Calculated properties

Within HSE06 ΔSCF on r2SCAN+rVV10 geometries, a surface Al atom (bonded to 5 O, and to O of the adsorbate; 1.9 Å below the adsorbate-free surface's top heavy atom) beside intact adsorbed acetone on am-Al₂O₃ with a surface OH concentration of 7.2 per nm² (coverage 0.90 per nm²) (remark: one small patch, and a learned potential made the glass; the surface is metastable, as it has a lower form) is found to have an Al 2p3/2 core-level shift with respect to the substrate line of 0.71 eV.